Computed values

crystal, space group, functional, theoretical band gap [eV]
orthorhombic Zr4BN, Cmmm, r2SCAN meta-GGA, 0.00
tetragonal VSb2 (vanadium diantimonide), I4/mcm, GGA-PBEsol, 0.00